Simulation summary

Calculations on a silicon substitutional on hafnium complexed with an interstitial hydrogen atom ($\mathrm{Si_{Hf}}$–$\mathrm{H_{i}}$) in baddeleyite-type hafnium dioxide (charge -1, C1 symmetry, local vibrational mode: the highest of 6, mainly a stretch of Si-H) with r2SCAN yield a harmonic frequency shift on replacing the defect's hydrogen with deuterium of -768.9 cm⁻¹, a ratio of harmonic wavenumbers before and after replacing the H atom in the defect with deuterium of 1.390 and an isotopic shift Δν in the harmonic approximation (³⁰Si relative to ²⁸Si at the Si atom of the defect) of -2.9 cm⁻¹. Calculations on a boron substitutional on carbon complexed with an interstitial oxygen atom ($\mathrm{B_{C}}$–$\mathrm{O_{i}}$) in 4H-carborundum (4H polytype, charge +1, Cs symmetry, local vibrational mode: the 2nd highest of 4, an asymmetric Si-B-Si stretch) with r2SCAN yield a ¹¹B→¹⁰B isotope shift of the harmonic frequency for the defect's B atom of 37.6 cm⁻¹. With r2SCAN, we obtain for a substitutional selenium impurity complexed with an interstitial oxygen atom ($\mathrm{Se_{Si}}$–$\mathrm{O_{i}}$) in elemental silicon (charge 0, Cs symmetry, local vibrational mode: the 2nd highest of 2, mostly of atoms other than the defect's O) a harmonic ¹⁶O → ¹⁸O isotope shift for the defect O atom of -3.0 cm⁻¹. With r2SCAN, we obtain for a carbon substitutional on silicon complexed with an interstitial hydrogen atom ($\mathrm{C_{Si}}$–$\mathrm{H_{i}}$) in beta-trisilicon tetranitride (charge -3, C1 symmetry, local vibrational mode: the highest of 3 found about its light atoms, mainly a stretch of C-H) (remark: further local modes may be missing) a harmonic frequency shift on replacing the defect's hydrogen with deuterium of -864.0 cm⁻¹, a ratio of harmonic wavenumbers before and after replacing the H atom in the defect with deuterium of 1.363 and a harmonic isotopic shift Δν relative to ¹²C on ¹³C labeling of the defect's C atom of -9.1 cm⁻¹. With r2SCAN, we obtain for nitrogen on the gallium site ($\mathrm{N_{Ga}}$) in gallium(III) nitride (charge +2, Cs symmetry, local vibrational mode: the 7th highest of 7, mostly of atoms other than the defect's N, in a phonon gap) (remark: its lab check passed, but had no case like this) a ν$_{harm}$(¹⁵N) − ν$_{harm}$(¹⁴N) for isotopic substitution of the defect N of -1.4 cm⁻¹. With r2SCAN, we obtain for a nitrogen substitutional on oxygen ($\mathrm{N_{O}}$) in α-quartz silicon dioxide (P3$_2$21) (charge -1, C1 symmetry, local vibrational mode: the only one, an asymmetric Si-N-Si stretch) (remark: its lab check passed, but had no case like this) a ν$_{harm}$(¹⁵N) − ν$_{harm}$(¹⁴N) for isotopic substitution of the defect N of -32.0 cm⁻¹.